Crystal & Space group & System & Theory & Lattice constant a [Å] & Lattice constant b [Å] & Lattice constant c [Å] & Change in volume per atom [%] \\
\hline
Bi2Ba5O2 & #12 & Sn dopant on a Bi site (Sn_Bi), on 1 of 8 sublattice sites & DFT (r2SCAN) & 14.22 & 5.643 & 8.118 & -0.035 \\